Computed values

r2SCAN+rVV10 predicts that C<sub>11</sub>H<sub>13</sub>ClN<sub>2</sub>O (P-1, no. 2) has a B<sub>0</sub> of 15 GPa.

r2SCAN+rVV10 shifted to the HSE06 gap predicts that DyErAg<sub>2</sub>Te<sub>4</sub> (Cmm2, no. 35) has a long-wavelength refractive index of 3.09, a high-frequency relative permittivity of 9.54, a n(589 nm) of 3.76, a Δn (long-wavelength limit) of 0.087, a birefringence at a wavelength of 589 nm of 0.078 and an energy at which direct absorption first reaches 1 per micrometre of 1.92 eV.